Calculated properties

| crystal | space group | method | result |
|---|---|---|---|
| triclinic C14H16AlNS2 | P-1 | r2SCAN+rVV10 | C 2p orbital occupancy per atom 3.0; C 2p-band center vs. VBM (occupied states) -4.17 eV; S 3p orbital occupancy per atom 3.7; S 3p-band center vs. VBM (occupied states) -3.70 eV |
| orthorhombic La4Ni3Ge8 | Pmm2 | DFT (r2SCAN) | La 5d orbital occupancy per atom 2.2; occupied La 5d band center relative to the Fermi level -2.57 eV; La 4f orbital occupancy per atom 0.2; occupied La 4f band center relative to the Fermi level -1.66 eV; Ni 3d orbital occupancy per atom 8.8; occupied Ni 3d band center relative to the Fermi level -2.13 eV |
| tetragonal Pd2ZnBi | P4/mmm | DFT (r2SCAN) | Pd 4d orbital occupancy per atom 9.5; occupied Pd 4d band center relative to the Fermi level -2.89 eV; Zn 3d orbital occupancy per atom 10; occupied Zn 3d band center relative to the Fermi level -7.29 eV; Bi 6s orbital occupancy per atom 1.9; occupied Bi 6s band center relative to the Fermi level -10.86 eV |
| Pd8Ga2Bi | C2/m | DFT (r2SCAN) | Pd 4d orbital occupancy per atom 9.3; occupied Pd 4d band center relative to the Fermi level -2.81 eV; Ga 4s orbital occupancy per atom 1.1; occupied Ga 4s band center relative to the Fermi level -7.21 eV; Ga 4p orbital occupancy per atom 2.0; occupied Ga 4p band center relative to the Fermi level -3.87 eV |
| monoclinic Au3Sn2Sb2 | C2/m | r2SCAN+rVV10 | Au 5d orbital occupancy per atom 9.6; occupied Au 5d band center relative to the Fermi level -5.27 eV; Sn 5s orbital occupancy per atom 1.7; occupied Sn 5s band center relative to the Fermi level -7.07 eV; Sn 5p orbital occupancy per atom 2.5; occupied Sn 5p band center relative to the Fermi level -3.55 eV |
| orthorhombic La3NbO7 | Cmcm | DFT (r2SCAN) | O 2p orbital occupancy per atom 4.8; O 2p-band center vs. VBM (occupied states) -1.67 eV |
| orthorhombic GeV2O4F2 | Pnma | r2SCAN+U | Ge 4s orbital occupancy per atom 0.5; Ge 4s-band center vs. VBM (occupied states) -8.91 eV; Ge 4p orbital occupancy per atom 0.9; Ge 4p-band center vs. VBM (occupied states) -5.93 eV; V 3d orbital occupancy per atom 3.0; V 3d-band center vs. VBM (occupied states) -2.35 eV |
| trigonal La3NpP2N8 | P-3m1 | DFT (r2SCAN) | La 5d orbital occupancy per atom 1.3; La 5d-band center vs. VBM (occupied states) -3.51 eV; La 4f orbital occupancy per atom 0.2; La 4f-band center vs. VBM (occupied states) -2.50 eV; Np 6d orbital occupancy per atom 1.9; Np 6d-band center vs. VBM (occupied states) -5.02 eV |